Computed values

Hf2CSe in P63/mmc by DFT (r2SCAN) => net magnetization 0.0 μB per atom
Li<sub>4</sub>OI<sub>2</sub> in I4/mmm by DFT (r2SCAN) => net magnetization 0.0 μB per atom
yttrium oxide iodide in R-3m by rev-vdW-DF2 => net magnetization 0.0 μB per atom
CsCaP in R-3m by r²SCAN+rVV10 => net magnetization 0.0 μB per atom
Ac<sub>2</sub>CuSi<sub>2</sub> in Cmcm by DFT (r2SCAN) => net magnetization 0.2 μB per atom
Nd2NiGe3 in Imm2 by DFT (r2SCAN) (remark: 4f moments left out) => net magnetization 0.0 μB per atom
AlB<sub>2</sub>N<sub>3</sub> in P-62m by r²SCAN+D4 => net magnetization 0.0 μB per atom
CaBe2Ge2-type NdNi₂As₂ by DFT (r2SCAN) (remark: 4f moments left out) => net magnetization 0.0 μB per atom
BaPd<sub>2</sub>Sb<sub>2</sub> in I4/mmm by r²SCAN+rVV10 => net magnetization 0.0 μB per atom
Pb<sub>2</sub>BiF<sub>7</sub> in Cm by DFT (r2SCAN) => net magnetization 0.0 μB per atom
PrPt2H2 in P6/mmm by DFT (r2SCAN) (remark: 4f moments left out) => net magnetization 0.0 μB per atom
K<sub>4</sub>Au<sub>7</sub>Ge<sub>2</sub> in R-3m by DFT (PBE) => net magnetization 0.0 μB per atom
BaAl<sub>4</sub> in I4/mmm by DFT (r2SCAN) => net magnetization 0.0 μB per atom
PdAl in R-3 by DFT (r2SCAN) => net magnetization 0.0 μB per atom
Zr<sub>5</sub>Au<sub>2</sub>O in I4/mmm by DFT (r2SCAN) => net magnetization 0.0 μB per atom
BaLa<sub>2</sub>O<sub>4</sub> in Fd-3m by DFT (r2SCAN) => net magnetization 0.0 μB per atom